Simulation summary

TaNbCo8Cu2 (P-4m2), 1 + 1 superlattice | DFT-LDA | magnetization M 0.37 Bohr magnetons per atom
MnRuP4 (P2/m) | MS-PBEl | calculated E_gap 0.00 eV